Computed values

At the PBEsol level, a (110)-oriented surface of CuNi3Fe2 in P4/mmm, no. 123 (slab thickness = 5.3 Å) shows a surface energy γ of 2.6 J/m2.

According to HSE06, a (100)-oriented surface of Ni2CaO5 in Pmmn, no. 59 (slab thickness = 5.4 Å) (remark: doubtful: it includes the strain energy of another functional's geometry) has a surface energy γ of 0.8 J/m2.

At the mBEEF level, the (100) surface of CeAu4Zn2 in I4/mmm (3.5 Å film) (remark: doubtful: it includes the strain energy of another functional's geometry) shows a surface energy γ of 1.1 J/m2.

At the vdW-DF2 level, a (001)-oriented surface of Ga2CdGeO6 in C2/c, no. 15 (slab thickness = 7.9 Å) (remark: doubtful: it includes the strain energy of another functional's geometry) shows a surface energy γ of 1.0 J/m2.

At the vdW-DF2 level, a (100)-oriented surface of GaPdRhBa2 in P4/nmm, no. 129 (slab thickness = 8.9 Å) (remark: doubtful: it includes the strain energy of another functional's geometry) shows a surface energy γ of 0.7 J/m2.

According to PBEsol, a (10-10)-oriented surface of PdBaO3 in P63mc, no. 186 (slab thickness = 19.6 Å) has a surface energy γ of 0.5 J/m2.

At the PET-OMAD-S (machine-learned potential) level, the (110) surface of NbIr8 in I4/mmm (17.4 Å film) shows a surface energy γ of 2.8 J/m2.

According to HSEsol, a (10-10)-oriented surface of MoFe2 in P63/mmc, no. 194 (slab thickness = 4.0 Å) (remark: doubtful: it includes the strain energy of another functional's geometry) has a surface energy γ of 2.7 J/m2.

At the PBEsol level, a (100)-oriented surface of RuCs4O4 in I4/m, no. 87 (slab thickness = 12.8 Å) (remark: not the ground state) shows a surface energy γ of 0.3 J/m2.

At the SevenNet-l3i5 (machine-learned potential) level, a (001)-oriented surface of perovskite calcium iridate (slab thickness = 7.9 Å) shows a surface energy γ of 1.1 J/m2.

At the r2SCAN level, a (11-20)-oriented surface of ordered K1.5Na1.5Bi in P3m1, no. 156 (slab thickness = 8.4 Å) shows a surface energy γ of 0.3 J/m2.

At the r2SCAN level, a (010)-oriented surface of RuMoGe4 in P21/m, no. 11 (slab thickness = 3.5 Å) shows a surface energy γ of 1.4 J/m2.